Computed values

## pyrochlore Pb2Ta2O7 (Fd-3m)
r2SCANh results
remark: without LO-TO splitting
top zone-centre optical mode: 860 cm^-1

## barium nickelate (P6₃/mmc), temperature: 300, grain: 50
Boltzmann equation in PET-MAD, on a structure that the potential relaxed and DFT didn't results
orientationally averaged κph at room temperature from the BTE with MLIP force constants: 17.88 W/(m·K)
highest principal lattice thermal conductivity at room temperature from the Peierls–Boltzmann equation with a machine-learned force field: 46.64 W/(m·K)
lowest directional lattice thermal conductivity at room temperature from the Boltzmann transport equation with a machine-learning interatomic potential: 3.50 W/(m·K)
κL anisotropy (max/min) at room temperature from the phonon BTE with an ML potential: 13.31
average lattice thermal conductivity without isotope scattering at room temperature from the Boltzmann transport equation with a machine-learned interatomic potential: 18.87 W/(m·K)
avg. phonon linewidth/frequency (300 K, BTE, ML potential): 1.20 %